Calculated properties

Crystal; Case; Method; Remark; ΔEel for the reaction [eV]; Thermodynamic driving force as ΔG of reaction at 200 °C, each gas at 1 bar [eV]; Thermodynamic driving force as ΔG of reaction at 300 °C, each gas at 1 bar [eV]; Thermodynamic driving force as ΔG of reaction at 400 °C, each gas at 1 bar [eV]
reaction MoCl4(g) + 2 chd(g) → Mo(s) + 2 C6H6(g) + 4 HCl(g); chd: 1,3-cyclohexadiene; rev-vdW-DF2; this method missed its lab check, putting depositions too far uphill; 0.09; -1.95; -2.30; -2.65
reaction Ru(dmpd)2(g) + 3 CH3CH2OH(g) → Ru(s) + 3 CH3CHO(g) + 7 C2H4(g); dmpd: 2,4-dimethylpentadienyl; optB88-vdW//rev-vdW-DF2; this method missed its lab check, putting depositions too far uphill; 4.78; -0.85; -1.88; -2.90